Zn2ScGaO5 [P63/mmc], (10-10) surface | r2SCAN | specific surface energy 1.13 J/m^2